* CuCdAlS3 (Cm): r2SCAN meta-GGA mean Bader charge (Cu) 0.53 e, mean Bader charge (Cd) 0.93 e, mean Bader charge (Al) 2.33 e, mean Bader charge (S) -1.26 e
* Ti4WRu5 (P4/mmm): r2SCAN meta-GGA mean Bader charge (Ti) 1.45 e, mean Bader charge (W) 0.60 e, mean Bader charge (Ru) -1.28 e
* BaCrSbO6 (P312): r²SCAN+U mean Bader charge (Ba) 1.72 e, mean Bader charge (Cr) 2.20 e, mean Bader charge (Sb) 3.03 e, mean Bader charge (O) -1.16 e
* Pt3Sn4 (C2/m): r2SCAN meta-GGA mean Bader charge (Pt) -0.98 e, mean Bader charge (Sn) 0.73 e
* Tl2IrF6 (P-3m1): r2SCAN meta-GGA mean Bader charge (Tl) 0.93 e, mean Bader charge (Ir) 2.13 e, mean Bader charge (F) -0.66 e
* K3CePu2Se6 (C2/m): r²SCAN+rVV10 mean Bader charge (K) 0.80 e, mean Bader charge (Ce) 1.81 e, mean Bader charge (Pu) 1.75 e, mean Bader charge (Se) -1.28 e
* C14N4Cl4F6 (P-1): r²SCAN+rVV10 mean Bader charge (C) 0.67 e, mean Bader charge (N) -1.23 e, mean Bader charge (Cl) -0.12 e, mean Bader charge (F) -0.67 e
* Ca3Ni2Al7 (R-3m): r2SCAN meta-GGA mean Bader charge (Ca) 1.30 e, mean Bader charge (Ni) -2.65 e, mean Bader charge (Al) 0.20 e
* Y2MgAu3Al4 (P-4m2): r2SCAN meta-GGA mean Bader charge (Y) 1.72 e, mean Bader charge (Mg) 1.51 e, mean Bader charge (Au) -3.07 e, mean Bader charge (Al) 1.07 e
* BaInAl (Pnma): r2SCAN meta-GGA mean Bader charge (Ba) 1.13 e, mean Bader charge (In) -0.97 e, mean Bader charge (Al) -0.16 e
* Ta3V8Al (R3m): r2SCAN meta-GGA mean Bader charge (Ta) 0.20 e, mean Bader charge (V) -0.09 e, mean Bader charge (Al) 0.10 e
* Y3Pd (Pnma): r2SCAN meta-GGA mean Bader charge (Y) 0.93 e, mean Bader charge (Pd) -2.78 e
* As2S5 (Fdd2): r²SCAN+rVV10 mean Bader charge (As) 0.85 e, mean Bader charge (S) -0.34 e
* Ca2ZrTiO6 (P21/c): r2SCAN meta-GGA mean Bader charge (Ca) 1.60 e, mean Bader charge (Zr) 2.63 e, mean Bader charge (Ti) 2.36 e, mean Bader charge (O) -1.36 e
* LaY4Al2 (R-3m): r2SCAN meta-GGA mean Bader charge (La) 0.96 e, mean Bader charge (Y) 0.78 e, mean Bader charge (Al) -2.04 e
* Rh10GeAs4 (R-3m): r2SCAN meta-GGA mean Bader charge (Rh) -0.14 e, mean Bader charge (Ge) 0.52 e, mean Bader charge (As) 0.22 e
* TlTaOBr2Cl2 (C2): r²SCAN+rVV10 mean Bader charge (Tl) 0.74 e, mean Bader charge (Ta) 2.69 e, mean Bader charge (O) -1.16 e, mean Bader charge (Br) -0.54 e, mean Bader charge (Cl) -0.60 e
* C4H4BaO6 (P21/c): r²SCAN+rVV10 mean Bader charge (Ba) 1.71 e, mean Bader charge (H) 0.35 e, mean Bader charge (C) 1.12 e, mean Bader charge (O) -1.27 e
* CuTa4Se8 (P63/mmc): r2SCAN meta-GGA mean Bader charge (Cu) 0.56 e, mean Bader charge (Ta) 1.57 e, mean Bader charge (Se) -0.85 e
* Na2Cr2VTe6 (C2/m): r²SCAN+rVV10 mean Bader charge (Na) 0.84 e, mean Bader charge (Cr) 1.01 e, mean Bader charge (V) 1.20 e, mean Bader charge (Te) -0.82 e
* La6Pt5 (C2/m): r2SCAN meta-GGA mean Bader charge (La) 1.42 e, mean Bader charge (Pt) -1.70 e
* Tl2InPuBr6 (P21/c): r²SCAN+U mean Bader charge (Tl) 0.72 e, mean Bader charge (In) 0.76 e, mean Bader charge (Pu) 1.94 e, mean Bader charge (Br) -0.69 e
* N2BrCl (C2/c): r²SCAN+rVV10 mean Bader charge (N) -0.01 e, mean Bader charge (Br) 0.20 e, mean Bader charge (Cl) -0.18 e
* Fe3Cr2Sn(PO4)6 (P1): r²SCAN+U mean Bader charge (Fe) 2.05 e, mean Bader charge (Cr) 1.81 e, mean Bader charge (Sn) 2.75 e, mean Bader charge (P) 3.90 e, mean Bader charge (O) -1.50 e